DFT results

| Crystal | Space group | Case | Functional | Result |
|---|---|---|---|---|
| Nb3Ru5B2 (niobium ruthenium boride) | P4/mbm, no. 127 | boron-site chlorine (Cl_B), substituted fraction x = 1/8 | r²SCAN | lattice parameter a 9.429 angstrom; c-axis length 3.051 angstrom; avg. dopant–NN distance (6 neighbors) 2.335 angstrom; relative change in volume per atom 2.187 % |
| MgYAl4 | Immm | - | r²SCAN | average DOS within approximately ±0.2 eV of the Fermi level 0.341 states/eV per atom |
| CdSn2As2 (cadmium tin arsenide) | R-3m, no. 166 | cadmium-site magnesium (Mg_Cd), 14.3% Mg-doped | r²SCAN | average DOS within approximately ±0.4 eV of the Fermi level 0.283 states/eV per atom |
| ZrSnSe4 (zirconium tin selenide) | P-1, no. 2 | - | r2SCAN+D3(BJ) | lattice parameter a 3.792 angstrom; b-axis lattice constant 6.610 angstrom; c-axis length 6.682 angstrom; calculated density 5.505 g/cm³; mean nearest-neighbor separation 2.689 angstrom; average distance between Zr and its 6 nearest neighbours 2.704 angstrom |